Calculated properties

crystal, symmetry, case, theory, remark, result
Nb3Ga2C, P4132, "W substituting for Nb, 1 in 12", HSE06 hybrid DFT, -, calculated electronic gap between occupied and empty levels 0.000 eV
(0001) Ag3 Mg1 surface, "P6_3/mmc, hexagonal", 4.7 Å film, EAM (force field), -, surface energy γ 0.75 J m⁻²
Zr2NbSnS6Te2, Cm, -, PET-MAD-S 1.6 (machine-learned potential), doubtful: it includes the strain energy of another functional's geometry, excess enthalpy over a mechanical mixture of P3m1 ZrSnS3Te and P3m1 ZrNbS3Te -3.105 meV atom⁻¹
Co2 Ga9 Sr1, "P6/mmm, hexagonal", "Fe dopant on a Co site (Fe_Co), 1 in 4", vdW-DF2, -, DOS near EF (about ±0.4 eV) 0.411 states/eV per atom